DFT results

Q: What does r2SCAN with HSE06 band edges give for Al on As's site in Ca3Al2As4 (space group C2/c) (site 8f at 0.11 0.33 0.48)?
A: The zero-phonon line energy E_ZPL for capture of an electron by the defect with charge 0 is 1.12 eV, the E_rel (e⁻ capture at q = 0) is 0.36 eV, the mean energy of the phonons coupled to electron capture by a center of charge 0 is 27 meV, the lower-bound Huang-Rhys factor for capture of an electron by the defect with charge 0 is 13.2, the classical ΔEb for nonradiative electron capture at charge 0 is 0.41 eV and the photoluminescence peak energy for radiative recombination of a conduction-band electron with the defect in charge state 0 is 0.76 eV.

Q: What does r²SCAN give for CsHg₂F₈ (cesium mercury fluoride) (space group No. 71)?
A: The principal EFG component Vzz at the Hg site is 17.3 ×10²¹ V/m² and the quadrupole asymmetry parameter for mercury is 0.34.

Task: estimate the r2SCAN+rVV10 result for the 197Au Mössbauer spectrum of KHg₂AuCl₈ (potassium mercury gold chloride) (space group No. 2).
Answer: quadrupole splitting ΔEQ of Au -0.67 mm/s, principal EFG component Vzz at the Au site -5.85 ×10²¹ V/m² and quadrupole asymmetry parameter for gold 0.72

Q: What does r2SCAN+rVV10 give for Cu₂(OH)₃Cl (dicopper chloride trihydroxide) (space group No. 11) (T/K = 300)?
A: The lattice contribution to the thermal conductivity parallel to a is 2.0 W/m-K and the phonon thermal conductivity parallel to c is 4.5 W/m-K.

Task: estimate the r2SCAN+SOC result for the Mn-Pd-Al compound MnPd₈Al₂ (space group No. 71).
Answer: Mn orbital moment for magnetization along the a axis 0.016 μ_B and orbital magnetic moment of manganese with spins along the b axis 0.016 μ_B

Task: estimate the r²SCAN result for the Y-Ir-Cu-Ga compound Y₂IrCuGa₄ (space group No. 38).
Answer: principal EFG component Vzz at the Ir site 12.5 ×10²¹ V/m², quadrupole asymmetry parameter for iridium 0.32, magnitude of CQ(Ir) 247 MHz and highest pure quadrupole resonance frequency of iridium 126 MHz

Task: estimate the r2SCAN with HSE06 band edges result for layered lithium niobite.
Answer: p-type Fermi-level pinning energy relative to the valence band maximum -0.74 eV and n-type pinning energy below the conduction band minimum 0.33 eV

Q: What does r²SCAN give for BaO₃ (barium oxide) (space group No. 41) (T/K = 300)?
A: The anharmonic linewidth/frequency (heat-capacity-weighted, %) is 5.0.

Q: What does r2SCAN+SOC give for the V-Mn-Co compound V₂MnCo₉ (space group No. 123)?
A: The magnetocrystalline anisotropy energy per unit volume is -0.50 MJ/m³ and the magnetocrystalline anisotropy energy is -0.035 meV per magnetic atom.

Q: What does r2SCAN with HSE06 band edges give for the Ta_La defect in hexagonal lanthanum sesquioxide (under the most favorable growth conditions for the defect) (remark: further charges may be stable)?
A: The defect formation energy at mid-gap is -0.61 eV.

Q: What does r²SCAN give for CaB4O6F2 (space group P-1) (at 300 K)?
A: The median mean free path of heat carriers is 3.5 nm and the median τ of heat-carrying phonons is 1.6 ps.

Q: What does r2SCAN+SOC give for BaSrMgP2 (space group Cmc21)?
A: The Seebeck tensor component Saa at 600 K without doping is -694 uV/K, the Seebeck coefficient Sb of the undoped material at 600 K is -363 uV/K and the undoped c-axis Seebeck coefficient at 600 K is 73 uV/K.

Q: What does r2SCAN+SOC give for Bi₂Te₂Se (space group No. 11) (remark: The undoped crystal's own electrons and holes change the coefficient by 10 μV/K or more up to 10¹⁹ per cm³ at 300 K, up to 10²⁰ at 600 K and up to 10²¹ at 900 K, and the second set's often at heavier doping and lower temperature too. Those values, of which some even have their sign reversed, hang on the gap, and on giving electrons and holes the same relaxation time. r2SCAN usually makes a gap too narrow. HSE06 gives these bands a gap of 0.17 eV)?
A: The 600 K undoped thermopower along the axis of second-highest σ is -1 uV/K.

Task: estimate the r²SCAN result for P on In's site in amorphous In2O3 (mean over sites, Fermi level at the valence band's top, against black P and tetragonal In) (remark: the same calculation in HSE06 failed its lab check; a learned potential made the glass; only 1 of 6 sites gave a value).
Answer: formation energy in charge state 0 -0.50 eV

Q: What does HSE06 give for Co₃TeO₈ (space group No. 12)?
A: The magnitude of the largest Co magnetic moment within atomic spheres is 0.94 μ_B.

Task: estimate the r²SCAN result for Y₂Ni₃RhP₄ (yttrium nickel rhodium phosphide) (space group No. 115).
Answer: second-order elastic constant C66 32.4 GPa

Task: estimate the r²SCAN result for Y₄C₂O (space group No. 74).
Answer: magnetization M 0.03 μB/atom

Q: What does r2SCAN+rVV10 give for the 193Ir Mössbauer spectrum of Cs2IrCl2F4 (space group I4/mmm)?
A: The quadrupole splitting ΔEQ of Ir is -7.22 mm/s, the principal EFG component Vzz at the Ir site is -46.8 ×10²¹ V/m² and the quadrupole asymmetry parameter for iridium is 0.00.

Task: estimate the r2SCAN+SOC result for the Hf-Ti-Al compound HfTi₄Al (space group No. 65).
Answer: magnetocrystalline anisotropy energy per unit volume 0.31 MJ/m³ and magnetocrystalline anisotropy energy 0.10 meV per magnetic atom

Task: estimate the r²SCAN result for YPt6B2 (space group P6/mmm).
Answer: magnitude of CQ(B) 0.114 MHz and highest pure quadrupole resonance frequency of boron 0.057 MHz

Task: estimate the r²SCAN result for Ba₅B₄O₁₀F₂ (space group No. 15) (T/K = 300).
Answer: phonon frequency below which 90% of the heat is carried for a grain size of 100 nm 164 cm⁻¹

Q: What does HSE06+SOC give for CB electrons in SrCd₂P₂ (strontium cadmium phosphide) (space group No. 164)?
A: The Seebeck coefficient (1e+18 cm⁻³ doping, 300 K) is -235 uV/K, the Seebeck coefficient (1e+19 cm⁻³ doping, 300 K) is -96 uV/K and the Seebeck coefficient (1e+20 cm⁻³ doping, 300 K) is -67 uV/K.

Task: estimate the r2SCAN+SOC result for the Ru-Pt-Zn compound RuPt₆Zn (space group No. 123).
Answer: magnetocrystalline anisotropy energy per unit volume -4.10 MJ/m³ and magnetocrystalline anisotropy energy -3.1 meV per magnetic atom

Task: estimate the r²SCAN result for LaTaNbIr2 (space group I-4m2).
Answer: principal EFG component Vzz at the Ir site -21.1 ×10²¹ V/m², quadrupole asymmetry parameter for iridium 0.18, magnitude of CQ(Ir) 416 MHz and highest pure quadrupole resonance frequency of iridium 209 MHz